Calculated properties

Pt2P3N [P21]; hybrid DFT (HSE06); density 9.876 g/cm³; mean distance to the nearest neighbour 2.039 Å; lattice constant a 5.490 Å; lattice constant b 5.505 Å; lattice constant c 5.531 Å; β of the conventional cell 90.83 °
Ca2MgTe3 [P-3m1]; DFT (r2SCAN); density 4.434 g/cm³; mean distance to the nearest neighbour 3.093 Å; lattice constant a 4.408 Å; lattice constant c 10.85 Å; mean distance from the Te site to its 6 nearest neighbours 3.123 Å